Simulation summary

compound & case & method & remark & net s spin on the atom (in its PAW sphere) [electrons] & net p spin on the atom (in its PAW sphere) [electrons] & net d spin on the atom (in its PAW sphere) [electrons] \\
\hline
amorphous InGaZnO4 of low density (5.24 g/cm³) & Zn atom (neighbours O at 1.87, 1.88 and 1.94 Å; nearest metal Ga at 2.68 Å; 2.35 Å from the defect) at an O vacancy (charge +1; the missing O was bonded to 1 In, 1 Ga and 1 Zn; nearest metals Ga at 1.6 Å, Zn at 2.4 Å, In at 3.3 Å, Zn at 3.3 Å and Zn at 3.4 Å) & HSE06 on r2SCAN geometries & a learned potential made the glass; this form is never the stable one in HSE06 & 0.003 & 0.010 & 0.011 \\